Relaxed structures from a DFT study of Cd on Al's site at the threading screw (c-type) dislocation in AlN (P63mc)

They can include metastable forms and reference structures, such as a clean host or a free molecule. Learned potentials proposed many of the starting structures, and made any amorphous part.

The defect in the dipole's cell (Al335CdN336, charge +1, net moment 2 μB), relaxed in r2SCAN:
672
Lattice="17.0646 -18.8737 2.4891 20.2065 18.8737 -2.4891 0 0 9.9566" pbc="T T T"
N 26.638 11.672 -1.402
N 15.869 14.317 -1.358
N 17.388 11.669 -1.34
N 20.465 11.692 -1.201
N 23.554 11.692 -1.223
N 18.918 14.405 -1.086
Al 14.233 9.895 -1.039
N 22.012 14.403 -1.029
Al 26.666 9.87 -0.86
Al 15.803 7.228 -0.836
Al 17.356 9.884 -0.774
Al 15.806 12.54 -0.84
N 20.454 17.107 -0.762
Al 18.9 7.19 -0.656
Al 25.11 7.188 -0.743
Al 20.454 9.885 -0.654
Al 23.558 9.884 -0.683
Al 25.115 12.57 -0.656
Al 17.341 4.505 -0.573
Al 22.006 7.187 -0.625
Al 18.902 12.581 -0.621
Al 22.008 12.581 -0.561
Al 20.448 4.495 -0.479
Al 23.563 4.49 -0.529
Al 17.337 15.253 -0.497
Al 20.455 15.273 -0.365
N 34.388 1.806 -0.183
N 4.916 4.506 -0.085
Al 1.805 0.883 0.124
Al 4.89 0.883 0.13
N 31.256 1.84 0.117
N 7.987 4.605 0.128
Al 14.085 -0.89 0.154
Al 26.529 -0.946 0.242
Al 35.974 0.877 0.187
N 9.306 2.081 0.165
Al 7.923 0.938 0.313
Al 32.813 0.86 0.328
N 32.851 4.524 0.256
N 9.594 7.208 0.401
Al 15.754 -3.571 0.481
Al 25.065 -3.603 0.492
Al 6.451 3.6 0.509
N 11.15 9.887 0.528
N 11.036 -4.506 0.606
N 29.774 -4.519 0.613
Al 11.015 1.445 0.552
N 11.133 4.511 0.604
Al 29.623 -1.517 0.685
N 29.724 4.506 0.706
Al 12.637 -3.536 0.811
Al 7.983 6.346 0.818
N 12.706 7.207 0.75
Al 26.592 -6.355 0.865
Al 28.059 -3.794 0.887
Al 31.33 3.543 0.947
Al 9.45 3.75 0.93
N 28.192 7.192 0.893
N 14.261 9.901 0.862
N 12.81 1.95 0.956
N 26.636 9.875 1.04
N 7.96 -4.517 1.088
N 31.434 -1.968 1.124
N 26.61 4.502 1.124
N 14.271 4.551 1.082
N 15.816 7.212 1.064
N 17.369 9.897 1.124
N 15.828 12.59 1.054
Al 11.131 -6.298 1.191
Al 29.734 -6.302 1.242
N 28.164 1.792 1.236
Al 11.116 6.316 1.165
N 18.902 7.182 1.244
N 25.08 7.191 1.153
N 20.454 9.896 1.246
N 23.544 9.897 1.217
N 25.097 12.594 1.246
Al 9.574 -8.997 1.335
N 9.457 -1.844 1.315
N 17.338 4.474 1.328
Al 29.785 6.285 1.301
N 21.994 7.185 1.276
Al 12.674 9.007 1.302
N 18.915 12.611 1.278
N 22.005 12.603 1.338
N 4.899 -4.48 1.372
N 20.437 4.474 1.422
N 23.536 4.477 1.373
Al 14.227 11.699 1.447
N 17.362 15.327 1.398
Al 12.689 3.666 1.506
Al 28.224 8.979 1.481
N 20.462 15.306 1.532
Al 8.005 -6.331 1.578
Al 9.541 -3.707 1.586
Al 31.327 -3.72 1.588
N 6.429 -1.779 1.577
N 15.739 1.748 1.553
N 18.865 1.771 1.649
N 25.055 1.777 1.551
Al 28.198 3.644 1.578
Al 14.235 6.348 1.558
Al 26.657 6.304 1.645
Al 15.789 9.013 1.607
N 3.355 -1.771 1.701
N 34.382 -1.757 1.685
N 21.972 1.771 1.66
Al 25.103 8.982 1.726
Al 26.653 11.645 1.684
Al 17.346 11.688 1.74
Al 15.753 14.393 1.716
Al 17.333 6.299 1.799
Al 18.896 8.988 1.793
Al 22 8.987 1.835
Al 15.766 3.608 1.893
Al 20.443 6.292 1.903
Al 23.55 6.292 1.857
Al 20.449 11.686 1.876
Al 23.555 11.68 1.855
Al 6.458 -3.621 1.95
Al 10.819 -0.863 1.977
N 17.292 -0.928 1.962
N 20.404 -0.923 1.959
N 23.488 -0.932 1.988
N 1.803 0.923 2.025
N 4.906 0.926 2.034
Al 25.1 3.608 1.952
Al 18.888 14.384 1.989
Al 22.007 14.376 2.048
Al 3.356 -3.604 2.103
N 14.092 -0.987 2.071
N 26.483 -0.942 2.096
Al 29.379 0.841 2.147
Al 14.107 0.949 2.138
N 35.953 0.925 2.081
Al 18.879 3.602 2.058
Al 21.99 3.6 2.076
N 18.862 -3.611 2.244
N 7.951 0.918 2.177
Al 26.527 0.882 2.228
N 21.972 -3.616 2.258
Al 32.7 -1.057 2.313
Al 7.906 -0.911 2.271
N 29.388 -0.886 2.331
N 10.9 0.857 2.256
Al 17.305 0.914 2.307
Al 20.42 0.911 2.348
Al 23.516 0.907 2.334
N 32.751 0.892 2.297
Al 20.464 17.068 2.307
N 18.872 -14.376 2.358
N 20.424 -6.298 2.43
N 15.747 -3.618 2.376
N 25.079 -3.629 2.399
Al 1.801 -0.911 2.409
Al 4.894 -0.914 2.374
Al 35.951 -0.917 2.415
N 6.481 3.611 2.414
N 15.752 -14.374 2.461
N 17.319 -11.688 2.532
N 20.428 -11.681 2.497
N 18.873 -8.991 2.523
N 17.316 -6.299 2.486
N 23.535 -6.31 2.519
N 23.525 -11.654 2.614
N 15.77 -9.001 2.64
N 21.979 -8.984 2.551
Al 18.861 -1.78 2.645
N 14.209 -11.67 2.715
N 25.095 -9 2.726
N 14.213 -6.347 2.689
N 12.651 -3.718 2.695
N 28.165 -3.695 2.744
Al 15.758 -1.767 2.703
Al 21.953 -1.785 2.661
Al 3.355 1.782 2.707
N 8.04 6.298 2.721
N 26.638 -6.333 2.764
Al 25.005 -1.794 2.775
Al 6.443 1.782 2.807
N 9.576 3.607 2.811
N 31.302 3.667 2.85
Al 17.323 -15.295 2.91
Al 20.422 -15.294 2.883
N 12.646 -8.992 2.898
Al 20.421 -4.481 2.899
Al 34.4 1.75 2.852
N 11.084 -11.674 3.018
Al 17.329 -4.48 2.956
Al 23.518 -4.491 2.978
Al 27.995 -1.838 2.976
Al 4.913 4.483 2.99
Al 14.219 -15.298 3.09
Al 18.879 -12.596 3.052
Al 21.971 -12.586 3.096
Al 20.427 -9.888 3.113
Al 18.88 -7.185 3.068
Al 21.971 -7.181 3.089
N 11.09 -6.306 3.091
N 29.766 -6.297 3.143
Al 9.585 1.745 3.078
N 11.162 6.274 3.066
Al 15.779 -12.595 3.16
Al 17.336 -9.899 3.155
Al 23.514 -9.873 3.223
N 9.538 -8.989 3.234
Al 15.796 -7.209 3.196
Al 14.256 -4.555 3.171
Al 26.597 -4.524 3.25
Al 12.821 -1.991 3.233
Al 7.994 4.494 3.248
N 29.742 6.297 3.204
N 12.712 8.983 3.203
Al 14.236 -9.889 3.341
Al 25.064 -7.199 3.263
Al 32.9 4.532 3.296
N 14.27 11.693 3.346
Al 12.68 -12.577 3.41
N 9.446 -3.756 3.446
N 31.33 -3.653 3.427
N 12.708 3.534 3.421
N 28.197 8.993 3.38
Al 26.631 -9.873 3.467
Al 12.689 -7.209 3.485
N 7.96 -6.335 3.476
Al 31.39 1.943 3.454
N 28.081 3.716 3.456
N 14.257 6.29 3.453
N 26.612 6.331 3.545
Al 9.571 7.195 3.474
N 15.812 8.991 3.505
Al 11.127 -9.896 3.641
Al 28.18 -7.188 3.563
N 25.087 8.999 3.626
Al 11.128 9.902 3.608
N 17.376 11.69 3.635
N 26.65 11.683 3.584
N 15.852 14.408 3.61
Al 11.139 -4.531 3.687
Al 29.726 -4.5 3.714
N 11.042 -1.427 3.651
Al 11.102 4.496 3.679
N 17.351 6.275 3.699
N 18.91 8.98 3.692
N 22.002 8.986 3.736
N 29.633 1.35 3.848
N 15.796 3.566 3.788
Al 29.754 4.501 3.771
N 20.447 6.275 3.803
N 23.537 6.28 3.759
Al 12.669 7.206 3.838
N 20.465 11.693 3.777
N 23.558 11.701 3.755
Al 9.572 -7.213 3.855
N 6.439 -3.584 3.856
N 25.072 3.576 3.862
Al 14.23 9.904 3.939
N 18.928 14.401 3.89
N 22.024 14.405 3.949
N 3.351 -3.573 4.002
N 18.889 3.575 3.956
N 21.982 3.573 3.975
Al 28.219 7.2 3.962
N 7.964 -0.907 4.137
N 14.182 0.848 4.068
N 26.547 0.861 4.085
Al 14.231 4.524 4.133
Al 15.785 7.21 4.14
Al 26.667 9.878 4.12
Al 15.795 12.592 4.11
Al 7.97 -4.605 4.203
Al 9.385 -2.05 4.173
N 17.325 0.876 4.203
N 20.426 0.879 4.247
N 23.513 0.874 4.235
Al 27.944 2.024 4.247
Al 26.612 4.583 4.235
Al 25.092 7.216 4.236
Al 17.344 9.892 4.198
N 20.498 17.107 4.209
Cd 30.554 -1.556 4.264
N 1.815 -0.878 4.307
N 4.912 -0.883 4.274
N 35.984 -0.865 4.306
N 32.87 -0.719 4.276
Al 12.682 1.882 4.327
Al 18.889 7.192 4.319
Al 20.449 9.888 4.324
Al 23.554 9.895 4.295
Al 25.122 12.581 4.322
Al 4.904 -4.51 4.45
Al 17.325 4.503 4.404
Al 21.996 7.193 4.354
Al 18.903 12.581 4.357
Al 22.01 12.584 4.417
N 18.897 -1.812 4.545
Al 20.436 4.499 4.499
Al 23.539 4.501 4.451
Al 17.365 15.27 4.472
N 15.839 -1.823 4.598
N 21.998 -1.814 4.562
N 3.399 1.806 4.607
Al 15.752 1.811 4.584
Al 20.469 15.273 4.607
Al 6.455 -1.826 4.697
N 25.123 -1.814 4.678
Al 34.411 -1.793 4.714
N 6.56 1.796 4.709
Al 18.872 1.811 4.722
Al 21.977 1.807 4.742
Al 25.066 1.803 4.673
N 34.461 1.845 4.748
N 17.317 -15.265 4.809
N 20.432 -15.265 4.783
N 20.438 -4.503 4.8
Al 3.362 -1.81 4.782
N 17.333 -4.509 4.854
N 23.557 -4.508 4.881
N 28.26 -1.869 4.855
N 4.952 4.489 4.893
N 14.196 -15.273 4.984
N 18.88 -12.581 4.952
N 21.992 -12.578 4.997
N 20.437 -9.888 5.014
N 18.882 -7.197 4.968
N 21.993 -7.194 4.991
N 13.027 -2.119 5.043
Al 17.368 -0.876 5.048
Al 20.445 -0.883 5.041
N 15.763 -12.579 5.06
N 17.33 -9.899 5.055
N 23.547 -9.887 5.123
N 15.789 -7.23 5.095
N 14.276 -4.626 5.069
N 26.679 -4.522 5.142
Al 23.547 -0.883 5.078
Al 1.833 0.884 5.101
Al 4.952 0.878 5.109
N 9.867 1.731 5.07
N 8.078 4.487 5.137
Al 17.315 -17.095 5.219
N 14.213 -9.878 5.239
N 25.107 -7.207 5.16
Al 14.359 -0.923 5.2
Al 26.726 -0.915 5.179
Al 8.145 0.893 5.226
Al 36.009 0.89 5.155
N 32.915 4.616 5.194
N 12.657 -12.541 5.302
Al 18.892 -3.579 5.324
Al 21.991 -3.582 5.336
N 31.547 2.076 5.288
Al 18.878 -14.395 5.435
N 26.671 -9.89 5.367
N 12.654 -7.207 5.388
Al 15.803 -3.595 5.439
Al 11.381 -1.444 5.42
Al 32.966 0.964 5.397
N 9.611 7.191 5.371
Al 15.774 -14.4 5.536
N 11.094 -9.886 5.541
N 28.24 -7.19 5.462
Al 20.436 -6.28 5.509
Al 25.095 -3.586 5.485
Al 6.487 3.576 5.506
N 11.156 9.883 5.506
Al 17.336 -11.698 5.61
Al 20.431 -11.689 5.575
Al 18.886 -8.987 5.601
Al 21.98 -8.981 5.632
Al 17.343 -6.287 5.562
Al 23.536 -6.282 5.602
N 11.126 -4.494 5.585
N 29.829 -4.455 5.626
N 11.197 4.512 5.57
Al 23.524 -11.681 5.699
Al 15.8 -9.003 5.722
N 29.736 4.5 5.678
N 12.71 7.2 5.735
Al 14.241 -11.675 5.789
Al 25.083 -8.988 5.806
N 9.548 -7.191 5.755
Al 14.275 -6.352 5.788
Al 26.639 -6.292 5.837
Al 28.196 -3.53 5.814
Al 29.818 1.513 5.754
Al 9.609 3.557 5.828
Al 8.025 6.29 5.788
N 14.264 9.889 5.838
Al 12.834 -3.761 5.866
N 28.189 7.208 5.863
Al 12.683 -8.997 5.977
Al 31.446 3.776 5.992
N 14.287 4.517 6.017
N 15.82 7.202 6.035
N 26.646 9.899 6.019
N 15.854 12.542 6.009
Al 11.128 -11.682 6.103
N 8.004 -4.513 6.103
N 9.526 -1.871 6.059
N 28.009 1.949 6.07
N 26.605 4.551 6.14
N 25.079 7.21 6.136
N 17.376 9.879 6.097
Al 11.143 -6.303 6.155
Al 29.748 -6.251 6.225
N 12.743 1.828 6.191
Al 11.121 6.305 6.153
N 18.907 7.178 6.22
N 20.459 9.892 6.225
N 23.547 9.904 6.195
N 25.107 12.607 6.221
Al 9.578 -8.992 6.309
N 17.347 4.479 6.306
Al 29.778 6.303 6.269
N 21.997 7.184 6.255
Al 12.678 9 6.281
N 18.925 12.598 6.259
N 22.012 12.604 6.317
N 4.921 -4.465 6.351
N 20.444 4.471 6.4
N 23.54 4.472 6.351
Al 14.24 11.68 6.418
N 17.397 15.303 6.377
Al 9.597 -3.656 6.542
Al 31.358 -3.54 6.537
N 31.507 -1.629 6.452
N 15.798 1.773 6.485
Al 12.704 3.695 6.5
Al 14.243 6.328 6.521
Al 28.229 8.993 6.458
N 20.479 15.303 6.507
Al 8.025 -6.328 6.568
N 34.511 -1.762 6.608
N 6.525 -1.744 6.596
N 25.102 1.745 6.573
N 18.884 1.77 6.624
N 21.992 1.766 6.645
Al 28.178 3.676 6.607
Al 26.655 6.338 6.642
Al 15.793 9.001 6.581
N 3.392 -1.767 6.682
Al 25.108 8.999 6.707
Al 17.365 11.657 6.717
Al 26.672 11.676 6.659
Al 15.855 14.279 6.711
Al 11.238 0.977 6.769
Al 17.339 6.3 6.779
Al 23.555 6.292 6.836
Al 18.903 8.98 6.771
Al 22.006 8.987 6.814
Al 23.565 11.686 6.833
Al 6.487 -3.603 6.931
N 20.436 -0.924 6.941
Al 15.782 3.614 6.875
Al 25.108 3.599 6.93
Al 20.448 6.289 6.882
Al 20.46 11.68 6.855
N 17.325 -0.926 6.953
N 23.557 -0.934 6.972
N 1.835 0.925 7.001
N 4.955 0.929 7.003
Al 18.888 3.602 7.035
Al 18.918 14.371 6.969
Al 22.02 14.375 7.026
N 17.343 -17.059 7.118
Al 3.372 -3.6 7.083
N 26.765 -0.984 7.1
N 14.256 -0.931 7.065
N 11.334 -0.813 7.089
N 36.002 0.934 7.061
N 8.145 0.981 7.135
Al 21.997 3.596 7.057
N 18.875 -3.61 7.224
N 21.99 -3.617 7.235
Al 8.122 -0.919 7.231
Al 14.299 0.905 7.159
Al 26.717 0.926 7.188
N 18.891 -14.376 7.336
N 15.759 -3.608 7.345
Al 4.945 -0.909 7.349
Al 33.069 -0.87 7.336
Al 17.336 0.916 7.293
Al 20.438 0.91 7.329
Al 23.551 0.905 7.321
N 32.953 0.97 7.256
Al 20.484 17.061 7.295
N 15.779 -14.358 7.436
N 20.432 -6.3 7.409
N 25.11 -3.628 7.38
Al 1.836 -0.909 7.387
Al 36.029 -0.909 7.399
Al 30.363 -0.587 7.369
N 6.496 3.617 7.4
N 17.33 -11.679 7.51
N 20.442 -11.687 7.476
N 18.88 -8.989 7.501
N 21.99 -8.993 7.531
N 17.321 -6.294 7.463
N 23.546 -6.307 7.501
N 23.555 -11.69 7.595
N 15.773 -8.979 7.622
Al 18.881 -1.78 7.628
Al 21.989 -1.786 7.636
N 29.895 1.1 7.577
N 14.229 -11.637 7.688
N 25.102 -9.007 7.701
N 14.21 -6.296 7.689
N 26.656 -6.342 7.726
N 28.229 -3.683 7.72
N 12.665 -3.612 7.735
Al 15.781 -1.773 7.726
Al 25.115 -1.779 7.711
Al 3.382 1.783 7.68
Al 6.491 1.775 7.75
N 9.597 3.703 7.715
N 8.033 6.337 7.68
Al 17.341 -15.29 7.887
Al 20.444 -15.296 7.86
N 12.647 -8.972 7.878
Al 17.33 -4.476 7.929
Al 20.432 -4.48 7.877
Al 34.479 1.804 7.872
N 31.351 3.721 7.859
Al 18.888 -12.594 8.03
N 11.093 -11.661 8.005
Al 18.883 -7.183 8.045
Al 23.535 -4.483 7.96
Al 12.644 -1.753 7.993
Al 4.917 4.482 7.973
Al 14.248 -15.264 8.055
Al 15.791 -12.58 8.135
Al 21.986 -12.597 8.075
Al 17.339 -9.888 8.134
Al 20.433 -9.89 8.091
Al 21.98 -7.184 8.067
N 11.087 -6.259 8.057
N 29.784 -6.302 8.124
N 11.159 6.309 8.054
Al 23.528 -9.892 8.197
N 9.542 -8.965 8.21
Al 15.794 -7.184 8.182
Al 25.075 -7.203 8.232
Al 14.253 -4.486 8.195
Al 26.625 -4.535 8.185
Al 31.419 1.895 8.199
Al 7.997 4.55 8.184
N 29.741 6.292 8.168
N 12.713 8.99 8.181
Al 14.243 -9.864 8.321
Al 28.152 -1.952 8.285
Al 9.46 1.985 8.313
Al 32.934 4.542 8.326
N 14.272 11.677 8.32
Al 12.715 -12.522 8.393
Al 26.635 -9.884 8.441
N 31.458 -3.723 8.421
N 9.548 -3.509 8.445
N 12.797 3.748 8.359
N 14.289 6.334 8.42
N 28.196 8.981 8.358
Al 12.682 -7.183 8.46
Al 28.189 -7.191 8.538
N 7.997 -6.272 8.463
N 28.21 3.551 8.503
N 26.645 6.283 8.537
Al 9.563 7.207 8.456
N 15.824 8.999 8.482
Al 11.128 -9.878 8.621
N 11.213 1.344 8.594
N 25.093 8.98 8.605
Al 11.121 9.888 8.586
Al 11.158 -4.487 8.675
Al 29.777 -4.51 8.675
Al 11.124 4.532 8.658
N 17.361 6.279 8.681
N 23.547 6.269 8.735
N 18.918 8.974 8.672
N 22.005 8.98 8.714
Al 9.585 -7.191 8.844
N 6.457 -3.56 8.823
N 29.901 -1.38 8.835
N 15.808 3.579 8.781
N 25.097 3.562 8.823
Al 29.809 4.511 8.77
N 20.455 6.271 8.782
Al 12.681 7.216 8.806
N 18.9 3.573 8.934
N 3.364 -3.571 8.981
N 14.305 0.871 9.011
N 21.997 3.57 8.955
Al 28.229 7.189 8.951
N 8.081 -0.855 9.136
N 26.723 0.855 9.099
Al 12.884 2.032 9.081
Al 14.275 4.597 9.138
Al 8.024 -4.515 9.16
N 4.93 -0.873 9.242
N 32.991 -0.87 9.187
N 17.341 0.882 9.192
N 20.439 0.88 9.227
N 23.554 0.874 9.215
Al 26.674 4.496 9.196
Al 31.59 -2.061 9.26
N 1.826 -0.879 9.286
N 36.01 -0.879 9.3
Al 28.358 1.785 9.255
Al 4.923 -4.5 9.428
Al 9.563 -1.899 9.429
N 18.841 -1.807 9.527
N 21.954 -1.816 9.532
Al 6.496 -1.809 9.634
N 15.683 -1.8 9.626
N 25.03 -1.838 9.6
N 3.354 1.811 9.579
N 6.434 1.822 9.645
Al 15.782 1.813 9.608
Al 25.15 1.799 9.607
Al 34.464 -1.823 9.74
Al 18.887 1.81 9.705
Al 22.002 1.805 9.716
N 17.333 -15.258 9.788
N 20.444 -15.264 9.759
N 17.287 -4.49 9.833
N 20.412 -4.498 9.777
Al 3.378 -1.81 9.756
N 18.881 -12.575 9.93
N 18.864 -7.188 9.946
N 23.524 -4.515 9.858
N 12.39 -1.768 9.909
N 14.226 -15.24 9.961
N 15.77 -12.563 10.036
N 21.99 -12.579 9.975
N 17.32 -9.881 10.033
N 20.428 -9.885 9.991
N 21.976 -7.194 9.966
Al 17.288 -0.875 10.024
Al 20.407 -0.884 10.016
Al 23.498 -0.889 10.041
N 23.532 -9.887 10.095
N 15.753 -7.185 10.077
N 25.075 -7.238 10.131
N 26.585 -4.635 10.079
N 14.158 -4.49 10.082
N 27.908 -2.108 10.11
Al 17.347 -17.087 10.199
N 14.209 -9.865 10.219
N 12.671 -12.535 10.292
N 26.662 -9.888 10.342
Al 18.863 -3.575 10.3
Al 21.966 -3.582 10.313
Al 18.887 -14.39 10.414
N 12.631 -7.19 10.357
N 28.217 -7.212 10.441
Al 15.794 -14.379 10.516
N 11.092 -9.882 10.518
Al 17.325 -6.272 10.544
Al 20.422 -6.276 10.486
Al 17.337 -11.684 10.588
Al 20.429 -11.686 10.553
Al 18.879 -8.979 10.579
Al 21.971 -8.978 10.607
Al 23.519 -6.289 10.574
Al 23.515 -11.671 10.671
Al 15.787 -8.978 10.7
N 9.538 -7.196 10.741
Al 14.249 -11.663 10.775
Al 25.066 -9.002 10.782
Al 14.222 -6.286 10.755
Al 12.679 -8.984 10.955
Al 11.13 -11.679 11.076
N 17.311 -17.063 12.1
